{"formula": "uranium digermanide (UGe₂)", "sg": "#11", "measured": "UGe2 (Cmmm): saturation moment per atom 0.48 μB (spontaneous moment from magnetization)", "xc": "r2SCAN meta-GGA", "total magnetic moment per atom [μ_B/atom]": 0.00}
{"formula": "Al₂Si₄O₉F₄", "sg": "#5", "xc": "r2SCAN meta-GGA", "total magnetic moment per atom [μ_B/atom]": 0.00}
{"formula": "LiMn₃Cr₂O₈", "sg": "#8", "xc": "r2SCAN+U", "remark": "the magnetic order is undecided", "total magnetic moment per atom [μ_B/atom]": 0.57}
{"formula": "Cs₂Ra₂V₃F₁₂", "sg": "#148", "xc": "r2SCAN+U", "remark": "the magnetic order is undecided", "total magnetic moment per atom [μ_B/atom]": 0.16}
{"formula": "CuZn₂GaPoTe₃", "sg": "#31", "xc": "r2SCAN meta-GGA", "total magnetic moment per atom [μ_B/atom]": 0.00}
{"formula": "CrNiP₈", "sg": "#163", "xc": "DFT (PBE)", "total magnetic moment per atom [μ_B/atom]": 0.00}
{"formula": "La2MoO6", "sg": "I-42m", "xc": "DFT (PBE)", "total magnetic moment per atom [μ_B/atom]": 0.00}
{"formula": "germanium monoarsenide (GeAs)", "sg": "#5", "xc": "r2SCAN+rVV10", "total magnetic moment per atom [μ_B/atom]": 0.00}
{"formula": "PaRe", "sg": "Cmcm", "xc": "r2SCAN meta-GGA", "total magnetic moment per atom [μ_B/atom]": 0.00}
{"formula": "Y₂Ni₃Si₅", "sg": "#72", "xc": "r2SCAN meta-GGA", "total magnetic moment per atom [μ_B/atom]": 0.00}
{"formula": "CrMoI₂Cl₄", "sg": "#43", "xc": "r2SCAN+U+rVV10", "total magnetic moment per atom [μ_B/atom]": 0.75}
{"formula": "Y₂Be₄O₇", "sg": "#81", "xc": "r2SCAN meta-GGA", "total magnetic moment per atom [μ_B/atom]": 0.00}
{"formula": "Cs₃Ag₂SnAs₃", "sg": "#189", "xc": "HSEsol", "total magnetic moment per atom [μ_B/atom]": 0.00}
{"formula": "EuAg5", "sg": "P6/mmm", "xc": "DFT (PBE)", "total magnetic moment per atom [μ_B/atom]": 1.20}
{"formula": "CsKCr₃S₄", "sg": "#1", "xc": "r2SCAN+rVV10", "remark": "the magnetic order is undecided", "total magnetic moment per atom [μ_B/atom]": 0.00}
{"formula": "NaNbTeO6", "sg": "R3", "xc": "r2SCAN meta-GGA", "total magnetic moment per atom [μ_B/atom]": 0.00}
{"formula": "TiTaCo₂", "sg": "#225", "xc": "DFT (PBE)", "total magnetic moment per atom [μ_B/atom]": 0.00}
{"formula": "TlTi₂SbO₆", "sg": "#146", "xc": "r2SCAN+rVV10", "total magnetic moment per atom [μ_B/atom]": 0.00}
{"formula": "FeCo4Al3", "sg": "Im-3m", "xc": "DFT (PBE)", "total magnetic moment per atom [μ_B/atom]": 0.62}
{"formula": "CeNb₅Ru₄", "sg": "#83", "xc": "r2SCAN meta-GGA", "total magnetic moment per atom [μ_B/atom]": 0.00}
{"formula": "Ag2BaS2", "sg": "P-3m1", "xc": "DFT (PBE)", "total magnetic moment per atom [μ_B/atom]": 0.00}
{"formula": "K₂AgCuO₄", "sg": "#65", "xc": "r2SCAN+rVV10", "total magnetic moment per atom [μ_B/atom]": 0.00}
{"formula": "K₂ZnTe₂", "sg": "#72", "xc": "r2SCAN meta-GGA", "total magnetic moment per atom [μ_B/atom]": 0.00}
{"formula": "SrCeF₆", "sg": "#38", "xc": "r2SCAN+rVV10", "total magnetic moment per atom [μ_B/atom]": 0.00}
{"formula": "Li₄RhOsO₆", "sg": "#5", "xc": "r2SCAN meta-GGA", "total magnetic moment per atom [μ_B/atom]": 0.00}
{"formula": "RbGdS₂", "sg": "#166", "xc": "r2SCAN meta-GGA", "total magnetic moment per atom [μ_B/atom]": 0.00}
{"formula": "Tl₂PbHfSe₄", "sg": "#15", "xc": "r2SCAN meta-GGA", "total magnetic moment per atom [μ_B/atom]": 0.00}
{"formula": "Ca₂NiSi₂", "sg": "#63", "xc": "r2SCAN meta-GGA", "total magnetic moment per atom [μ_B/atom]": 0.00}
{"formula": "Cs₂LiYF₆", "sg": "#225", "xc": "r2SCAN0", "total magnetic moment per atom [μ_B/atom]": 0.00}
{"formula": "Cs2NaIrH6", "sg": "Fm-3m", "xc": "DFT (PBE)", "total magnetic moment per atom [μ_B/atom]": 0.00}
{"formula": "potassium trithiostannate (K₂SnS₃)", "sg": "#62", "xc": "r2SCAN meta-GGA", "total magnetic moment per atom [μ_B/atom]": 0.00}
{"formula": "Cs2Ca8Pb3Bi2", "sg": "I4/mmm", "xc": "DFT (PBE)", "total magnetic moment per atom [μ_B/atom]": 0.00}